monoclinic HfO<sub>2</sub> (space group P2<sub>1</sub>/c, monoclinic), carbon in an interstitial position, spin-polarized, total moment 0 μB at charge state 0 and 1 μB at charge state -1, not the lowest-energy structure but a metastable one at charge state -1 | HISS (remark: a lower electronic state was found; one charge is never the lowest (negative U); the host also self-traps holes; such values missed their lab check) | vertical photoluminescence energy for hole capture at charge -1: 2.99 eV